{"compound": "Si3Ge (P-4m2) with As on 0.694% of the Si sites (2.5×10²⁰ cm⁻³)", "system": "ordered alloy, periodic array of neutral dopants, site beside 2 Si and 2 Ge, at the undoped r2SCAN lattice, site symmetry mm2, no spin-orbit coupling", "method": "LAK on r2SCAN geometries", "remark": "not checked against measurements; another form is close in energy, and other methods may prefer it", "free-electron density normalized to the dopant density (n/N_dop)": 1}
{"compound": "bare amorphous InGaZnO4", "system": "etch step (*Cl)(*O)2ZnCl → the surface without it + ZnCl2(g) (ZnCl2 leaving; once the site has reacted with 2 HCl), 1.16 nm² cell", "method": "r2SCAN+rVV10", "remark": "one patch of a glass that a learned potential made; other bonds change too", "ΔZPE of reaction with the products at infinite separation [eV]": 0.01}
{"compound": "hydroxylated (101) face of α-cristobalite (SiO₂) bearing 4.9 Q³ silanols per nm²", "system": "etch step (*O)3SiF + SF4(g) → (*O)2SiF2 + *OSF3 (SF4 breaking the Si-O back bond), in-plane cell area of 1.63 nm²", "method": "r2SCAN+rVV10", "Si–F distance of the newly created bond at the product geometry [angstrom]": 1.58, "O–S distance of the newly created bond at the product geometry [angstrom]": 1.73}
{"compound": "H-passivated diamond(111) with a single H on each top-layer C", "system": "band of the antisymmetric C-H stretch of CH3 bonded to Si (6 modes per cell) at the reacting site after the step C-H* + SiMe3(NMe2) → C-SiMe3* + HNMe2, simulation cell of 0.9 nm²", "method": "r2SCAN+rVV10", "remark": "the product may have lower forms", "mean harmonic wavenumber weighted by IR intensity [1/cm]": 3084, "anharmonic wavenumber ν̃_anh (Morse approximation) [1/cm]": 2955, "harmonic vibrational frequency upon H-to-D isotopic substitution [1/cm]": 2278}
{"compound": "gaseous IrF6", "method": "ωB97M-V//PBE0-D3(BJ)", "E(BS doublet) − E(quartet) [kJ mol⁻¹]": 51.6}
{"compound": "surface reaction NH_ad → H_ad + N_ad on Ir(111) in the presence of 5.8 coadsorbed NH per nm²", "system": "A = 1.03 nm²", "method": "harmonic transition-state theory on optB88-vdW//rev-vdW-DF2", "remark": "the same calculation in rev-vdW-DF2 missed its lab check on clean surfaces' barriers; the layer rearranges into a higher form than its reference, and a lower one may exist", "log10 of the forward rate coefficient in s⁻¹ at 200 °C": 4.2, "log10 of the forward rate coefficient in s⁻¹ at 300 °C": 5.8, "log10 of the forward rate coefficient in s⁻¹ at 400 °C": 6.9, "log₁₀(k_−1/s⁻¹), reverse step, per site with θ = 1 for each reacting adsorbate, T = 300 °C": 4.9}
{"compound": "3-layer stack of GaSe in AbbA BccB CbbC stacking", "system": "stacking order: bottom → top, anions: uppercase", "method": "HSE06-D3(BJ) on r2SCAN+rVV10 geometries", "remark": "not checked against measurements", "electrostatic potential offset between vacuum plateaus (top minus bottom) [mV]": -16.5, "2D polarization Pz (+z upward, normal to the layers) [pC/m]": -0.146}
{"compound": "hcp Ru(0001) capped with CsCl-type RhAl(110)", "system": "layers bottom-up, 15:8 surface cells, max. strain 1.9%, close-packed directions parallel", "method": "PBEsol", "remark": "the same calculation in r2SCAN missed its lab check; an idealized interface", "work of adhesion between bottom Ru and top RhAl [J/m^2]": 4.26}
{"compound": "acidic Si–O hydrolysis (cluster: Si(OH)₃-OSiF₃, model for: SiO₂, etchant: aq. H₃O⁺)", "system": "3 additional explicit water molecules, 1 M etchant, associative mechanism", "method": "LC-ωPBE-D3(BJ)/SMD//B3LYP-D4", "remark": "this method missed its lab check; probably too high, as the hydronium must stay beside the bond", "ΔG‡(25 °C, largest rise from reactants or any earlier minimum) [kJ mol⁻¹]": 79.7, "log10 of the Eyring rate constant per bond (s⁻¹) at 25 °C and 1 M etchant": -1.2}
{"compound": "a-In–Ga–Zn–O with cation ratio In:Ga:Zn = 10:1:1", "system": "O atom (bonded to 2 In and 1 Zn; 2.75 Å from the defect) at interstitial H (charge -1; as H on metal; nearest metals In at 1.8 Å, In at 2.1 Å, In at 2.9 Å, In at 2.9 Å and In at 3.2 Å)", "method": "r2SCAN", "remark": "not checked against measurements; a learned potential made the glass; usually not the lowest form at this charge; without the cell's charged background, about 0.2 eV higher per unit of positive charge; with the core hole its sign may differ", "initial-state O 1s core-level shift (CLS) from the mean O binding energy in the defect-free film [eV]": -0.57, "O 1s binding energy shift in the initial-state approximation, relative to the same atom without the defect [eV]": -0.04}
{"compound": "4H-silicon carbide", "system": "B on the Si site adjacent to a C-site vacancy, C on h and Si on k, m = 0 μB at charge +1, m = 1 μB at charge 0, q = +1 in a metastable configuration", "method": "HSE06", "charge-state transition level (0/1+) referenced to the VBM [eV]": 2.11, "charge-state transition level (0/1+) under the CBM [eV]": 1.03}
{"compound": "gas-phase dissociative electron attachment e⁻ + TaCl3(OEt) → TaCl2(OEt) + Cl⁻", "method": "ωB97M-V//ωB97X-D3(BJ)", "remark": "not checked against measurements; spin-contaminated", "minimum energy thermochemically required for the reaction at 0 K [eV]": 0.64}
{"compound": "H atom elimination from InHF₂ upon gas-phase electron capture to leave the InF₂⁻ anion", "method": "PBE0-D3(BJ)//ωB97X-D3(BJ)", "remark": "not checked against measurements", "minimum energy thermochemically required for the reaction at 0 K [eV]": -0.29}
{"compound": "fully OH-capped Si(111) (1:1 ratio of OH to top-layer Si)", "system": "etch step (*Si)3Si(OH) + HCl(g) → (*Si)3SiCl + H2O(g) (HCl replacing OH), in-plane cell area of 1.15 nm²", "method": "HSE06-D3(BJ)//r2SCAN+rVV10 with a ωB97M-V cluster correction", "remark": "not checked against measurements", "overall reaction energy (isolated reactants to isolated products) [eV]": -0.22, "relative energy of the adsorbed product state (separated reactants = 0) [eV]": -0.40, "energy required to desorb the volatile reaction product [eV]": 0.18}
{"compound": "a-Si₂N₂O", "system": "reaction Si-N + H2O → Si-OH + H-N of one molecule with one Si-N bond, one site picked for a low product, d(Si–N) = 1.87 Å, CN(attacked Si) = 1 O + 3 N, CN(leaving N) = 3 Si, ∠Si–N–Si = 89° and 153° to this bond", "method": "PBE0-D3(BJ) on r2SCAN+rVV10 geometries", "remark": "a learned potential made the glass; the highest of 2 saddles; a higher saddle may lie on the way", "calculated Eg (Γ point, TS) [eV]": 5.11}
{"compound": "the gas-phase oxidative addition CuCl + H2O → CuH(OH)Cl", "method": "ωB97M-V//ωB97X-D3(BJ)", "remark": "this method missed its lab check on transition metals' reaction enthalpies; a species has a lower, rearranged form; a species is a high-lying triplet, not what would really form", "ΔH_rxn at 298 K [kJ mol⁻¹]": 257.8, "reaction Gibbs energy ΔrG at 100 °C and 1 bar [kJ mol⁻¹]": 294.5, "reaction Gibbs energy ΔrG at 200 °C and 1 bar [kJ mol⁻¹]": 304.4, "reaction Gibbs energy ΔrG at 300 °C and 1 bar [kJ mol⁻¹]": 313.9, "reaction Gibbs energy ΔrG at 400 °C and 1 bar [kJ mol⁻¹]": 323.3}
{"compound": "the aqueous cleavage of the Si-C bond of Si(OH)3-CH2SiH3 (a cluster model of SiC or SiCO) by HF2⁻", "system": "1 further explicit water, etchant at 1 mol/L, associative path", "method": "ωB97M-V/SMD//B3LYP-D4", "remark": "this method missed its lab check; with so few waters the separated reactants lie too high, so the etchant seems too reactive", "Gibbs energy change ΔG for forming the prereaction complex from the separated reactants at 25 °C [kJ mol⁻¹]": 7.3, "Gibbs free energy of the first transition state (Si-F bond formation) relative to the separated reactants at 25 °C [kJ mol⁻¹]": 53.5, "free energy ΔG of the reaction intermediate referenced to infinitely separated reactants (adduct, 25 °C) [kJ mol⁻¹]": 43.4, "Gibbs energy of the Si–C cleavage/H-transfer transition state (TS2) at 25 °C measured from the reactants at infinite separation [kJ mol⁻¹]": 135.0, "ΔG(separated reactants → product complex) at 25 °C [kJ mol⁻¹]": -72.0}
{"compound": "breaking of the Si-O bond in a cluster model of SiO₂, Si(OSiH₃)₂(OCH₃)-OSiH₃, on reaction with F⁻ in the aqueous phase", "system": "3 additional explicit water molecules, 1 M etchant, associative mechanism", "method": "ωB97M-V/C-PCM//B3LYP-D4", "remark": "this method missed its lab check", "Gibbs energy change ΔG for forming the prereaction complex from the separated reactants at 25 °C [kJ mol⁻¹]": 42.1, "free energy ΔG of the reaction intermediate referenced to infinitely separated reactants (adduct, 25 °C) [kJ mol⁻¹]": 21.8, "Gibbs free energy of TS2 (Si–O bond cleavage) relative to the separated reactants at 25 °C [kJ mol⁻¹]": 81.2, "ΔG(separated reactants → product complex) at 25 °C [kJ mol⁻¹]": 25.8}
{"compound": "neutral Zn atom interacting with a neutral Re atom in vacuum", "system": "spin-polarized (unrestricted), lowest state found", "method": "scalar-relativistic MP2", "remark": "unlike r2SCAN's", "number of unpaired electrons (nα − nβ) at r = 1.8 Å": 5}
{"compound": "gas-phase dissociative electron attachment e⁻ + NHMe → CH3 + NH⁻", "system": "parent molecule: methylaminyl radical", "method": "r2SCAN-D4//ωB97X-D3(BJ)", "remark": "not checked against measurements", "minimum energy thermochemically required for the reaction at 0 K [eV]": 2.92}
{"compound": "atomic N adsorbed on bare monoclinic ZrO2(-111)", "system": "coverage 0.75 per nm²", "method": "r2SCAN+rVV10", "remark": "not checked against measurements; a bond of the surface opens", "Ead (negative values indicate attraction to the surface) [eV]": -2.07, "adsorption energy referenced to half a gas-phase N₂ molecule [eV]": 2.72}
{"compound": "freestanding (112)-oriented tetragonal Hf₀.₅Zr₀.₅O₂ (P42/nmc) thin film with a thickness of 8 cation layers", "system": "alternating Hf/Zr planes, 2 F substituting for each of 3 O per 37 Å² per side, indexed to a 3.6 × 3.6 × 5.2 Å cell", "method": "r2SCAN+rVV10", "remark": "not checked against measurements; the film left that phase as it relaxed, and what it became depends on the search", "mean Bader charge of the cations in cation layer 1, counted inward from the surface and averaged over the two faces [e]": 2.74, "mean Bader charge of the cations in cation layer 2, counted inward from the surface and averaged over the two faces [e]": 2.70, "mean Bader charge of the cations in cation layer 3, counted inward from the surface and averaged over the two faces [e]": 2.70, "mean Bader charge of the cations in cation layer 4, counted inward from the surface and averaged over the two faces [e]": 2.66}
{"compound": "In_W point defect in suspended monolayer 2H-WS₂", "method": "HSE06", "remark": "not checked against measurements", "formation energy when neutral (from solid In and bcc W) [eV]": 5.57}
{"compound": "bare monoclinic HfO2(-111)", "system": "ordered monolayer of the thiol C6H6S (R-SH → RS* + H*, R = phenyl, H* on a surface anion), 2.29 molecules per nm², 1 per cell", "method": "r2SCAN+rVV10 on rev-vdW-DF2 geometries", "remark": "not checked against measurements", "energy change per molecule on reaction of the gas with the uncoated surface (negative if energy is released) [eV]": -2.29}
{"compound": "bare (0001)-oriented ruthenium surface", "system": "N atom (bonded to 2 C and Ti, and to Ru of the surface; one of 3 alike) of intact adsorbed Ti(NMe2)4, adsorbate coverage of 0.99 per nm²", "method": "r2SCAN ΔSCF on r2SCAN+rVV10 geometries", "remark": "its lab check passed, but had no case like this", "N 1s binding energy (referenced to the Fermi level, calibrated to one measured line) [eV]": 398.65}
{"compound": "2H-WSe2 (P63/mmc) with V on 2% of the W sites (3.2×10²⁰ cm⁻³)", "system": "bulk layered crystal, periodic array of neutral dopants, at the undoped r2SCAN+rVV10 lattice, no spin-orbit coupling", "method": "LAK on r2SCAN+rVV10 geometries", "remark": "not checked against measurements", "number of valence-band holes per acceptor": 1}
{"compound": "pristine C54-TiSi₂(001)", "system": "reaction Hf(NMe2)4 → Hf(NMe2)3* + NMe2* (Hf(NMe2)4 = tetrakis(dimethylamido)hafnium), supercell area of 1.57 nm²", "method": "r2SCAN+rVV10", "remark": "the slab has a lower form", "dTS(Hf–N) of the bond cleaved in the reaction [angstrom]": 3.11, "lower limit on the imaginary-mode wavenumber at the TS [1/cm]": 64}
{"compound": "amorphous In-Ga-Zn oxide (In:Ga:Zn = 3:2:1)", "system": "Ga atom (bonded to 5 O at 1.85 to 2.00 Å), defect-free, quenched sample 2", "method": "r2SCAN with semicore states", "remark": "such values missed their lab check; a learned potential made the glass", "⁷¹Ga quadrupolar coupling constant C_Q [MHz]": 19.2}
{"compound": "reaction Co(CH3C(CH2)CH3)(tmeda)Cl* → Co(tmeda)Cl* + CH3C(CH2)CH3* on Al/Co-terminated CoAl(110)", "system": "tmeda: tetramethylethylenediamine", "method": "optB88-vdW//rev-vdW-DF2", "remark": "the same calculation in rev-vdW-DF2 missed its lab check; a bond is so stretched that an adsorbate may be little more than its pieces; the barrier may be far too high, as the path may not begin at the reactant's lowest pose; no saddle, as the path falls straight to the products; further bonds break past the saddle", "energy barrier of the proposed pathway from the adsorbed reactant [eV]": 0.19}
{"compound": "the reaction AlI* → Al* + I* on Al/Ni-terminated NiAl(110) precovered with 3.2 I per nm²", "system": "0.94 nm² cell", "method": "r2SCAN+rVV10//rev-vdW-DF2", "remark": "the same calculation in rev-vdW-DF2 missed its lab check on clean surfaces' barriers; the barrier may be too high, as the path starts above the reactants' lowest state; an earlier saddle may be higher", "activation energy from the adsorbed reactant [eV]": 1.63, "reverse Ea relative to isolated adsorbed products [eV]": 0.99, "change in apparent activation energy relative to the clean surface, both measured from the gas phase [eV]": 0.62}
{"compound": "gas-phase dissociation GeH2Me2⁺ → GeHMe2⁺ + H", "method": "ωB97M-V//ωB97X-D3(BJ)", "remark": "not checked against measurements", "energy change on dissociation at 0 K [eV]": 0.68}
{"compound": "surface reaction MoOF_ads → MoF_ads + O_ads on Mo(110) with 6.2 × 10¹⁴ cm⁻² of preadsorbed O", "system": "A = 1.12 nm²", "method": "rev-vdW-DF2", "remark": "the layer rearranges into a higher form than its reference, and a lower one may exist", "d(Mo–O) at the transition state for the bond being cleaved [angstrom]": 2.27, "imaginary frequency of the transition state (magnitude, rigid slab) [1/cm]": 42, "transition-state net Bader charge of the adsorbate [e]": -0.84, "ΔZPE‡ (forward) [eV]": -0.02}